Simulation summary

formula & space group & system & method & result & experimental value \\
\hline
La2SiO5 & P21/c & B substituting for Si, 1 in 4 & AM05 & theoretical maximum bandgap in the neighbourhood of the Fermi energy 4.121 eV; theoretical energy gap between occupied and unoccupied states 0.369 eV & La2SiO5 (P21/c): optical gap = 4.94 eV (undoped, indirect Tauc plot, diffuse reflectance) \\
Cu2Si & P-62m & neutral Cu-on-Si antisite (site 1 of 2), 27-atom cell, Cu-rich & PET-OMat-S (machine-learned potential) & E$_{f}$ -0.36 eV & - \\